PBEsol predicts that an antimony dopant on a lead site (4-fold site) in Pb3ZrTi2O9 (Pm) (1 in 6) has a lattice constant a of 5.760 Å, a lattice constant b of 3.981 Å, a lattice constant c of 8.962 Å, a mean distance from the doped site to its 4 nearest neighbours of 2.123 Å and a change in volume per atom of -0.116 %.
vdW-DF-C09 gives a carbon dopant on a nitrogen site in zirconium nitride (ZrN) (P63/mmc) (under +0.8% of biaxial strain in the (0001) plane, 1 in 18) a density of states within about 0.4 eV of the Fermi level of 0.261 states/eV per atom.
PBEsol predicts that a neutral Al vacancy (site 1 of 3) in SiAl7 (P4/mmm) (32-atom cell) has a mean outward shift of the defect site's first shell of neighbours of -0.055 Å and a largest shift of a host atom of 0.080 Å.
LDA predicts that HfZrVSe6 (P3m1) has a net moment of 0.2 μB per atom.
PET-OMAD-S (machine-learned potential) gives a neutral tantalum vacancy defect in TaMoS2Se2 (P3m1) (24-atom cell, from the pure elements) (remark: doubtful: it includes the strain energy of another functional's geometry) a defect formation energy of 4.7 eV.
PBEsol predicts that Na5NiSO2 (P4/mmm) has a largest spin moment on one atom of 0.778 μB.
RPBE gives the (0001) surface plane of hexagonal tungsten disilicide (6.6 Å film) a work function of 4.2 eV. In the lab, WSi2 (I4/mmm) shows a work function of 4.62 eV.
PBE predicts that the (110) surface plane of TaNb3 (Fm-3m) (7.0 Å film) has a density of states within about 0.2 eV of the Fermi level of 1.396 states/eV per atom.
SevenNet-0 (machine-learned potential) predicts that the (110) surface plane of HfZrN2 (P4/mmm) (4.6 Å film) has a surface energy of 1.1 J/m².
PBE+rVV10L predicts that TiPdSi2 (P21/m) has a density of states within about 0.2 eV of the Fermi level of 0.332 states/eV per atom.
PBE+D4 gives a two-dimensional crystal of Bi2Sb2Se3Te3 (Pm) (1 layer) a cleavage energy of 0.4 J/m².
PBE+D3(BJ) predicts that SnPtS2Se2 (Pm) has a mean spacing of the layers of 5.334 Å.
PBEsol gives TiMoC (P3m1) a density of states within about 0.4 eV of the Fermi level of 0.610 states/eV per atom.
PBEsol predicts that the (11-20) surface plane of Pd2AuSn2 (P3m1) (4.4 Å film) has a mean distance to the nearest neighbour of 2.719 Å, a distance between the film's outermost nuclei of 2.555 Å and a shortest distance between two atoms of 2.694 Å.
LDA gives the (10-10) surface plane of Pb2CdS2Se (P-3m1) (10.7 Å film) an electron affinity of 4.6 eV.
r2SCAN predicts that neutral sulfur on the selenium site in Cd2SSe (P4/mmm) (32-atom cell, from the pure elements) has a defect formation energy of -0.2 eV.
PBEsol gives the (11-20) surface plane of SnGe2 (P3m1) (8.5 Å film, hydrogen-capped) a distance between the film's outermost nuclei other than H of 6.452 Å and a shortest distance between two atoms other than H of 2.439 Å.
PBE gives Lu4Al3GaO12 (R3) a hole mass (harmonic mean over directions) of 1.671 m_e and an energy of mixing from LuAlO3 and LuGaO3 in the R32 structure of -0.241 meV/atom.
PBEsol predicts that the (11-20) surface plane of Mg2Sn2As3 (R3m) (6.1 Å film) has a density of states within about 0.2 eV of the Fermi level of 0.260 states/eV per atom.
PBE gives a neutral carbon interstitial in Ti5Ge3 (P63/mcm) (32-atom cell, Ti-rich) (remark: doubtful: it includes the strain energy of another functional's geometry) a defect formation energy of -2.1 eV.
PBE+U gives the (110) surface plane of Cs2NiO2 (I4/mmm) (9.2 Å film) a largest spin moment on one atom of 1.437 μB.
LDA predicts that HfCoB (P-62m) has an energy of formation of -0.8 eV per atom.
MACE-MPA-0 (machine-learned potential) gives the (100) surface plane of tetragonal hafnium oxide (5.3 Å film) a surface energy of 1.6 J/m².
PET-OMAD-S (machine-learned potential) gives NbW (Cmmm) an energy of formation of 0.0 eV per atom.
PBEsol gives P2TaNbO8 (Immm) a volume of 9 Å³ per atom.
PBEsol gives a neutral nitrogen vacancy defect (site 2 of 2) in beta-silicon nitride (42-atom cell) (remark: doubtful: the moment doesn't fit the electron count, so bands are partly filled on this k-mesh) a net spin moment of the cell of 0.555 μB and a largest spin moment on one atom of 0.078 μB.
PBE+rVV10L gives the (010) surface plane of RbYCdAs2 (Cmc21) (15.0 Å film) an ionization potential of 3.5 eV.
PBEsol gives the (001) surface of ReSi (P213) (7.1 Å film) a work function of 4.7 eV.
r2SCAN predicts that Cd3SSe2 (Cmc21) has a hole mass (harmonic mean over directions) of 0.315 m_e.
EAM (force field) gives TaTiMo10 (I4/mmm) a volume of 16 Å³ per atom.
PBE predicts that the (100) surface plane of MnP-type platinum monogermanide (5.7 Å film) (remark: doubtful: it includes the strain energy of another functional's geometry) has a surface energy of 1.2 J/m².
HSE06@PBE gives a neutral chlorine vacancy defect in NbS2Cl2 (C2/m) (30-atom cell) a calculated gap between filled and empty levels of 1.228 eV, a net spin moment of the cell of 1 μB and a largest spin moment on one atom of 0.492 μB.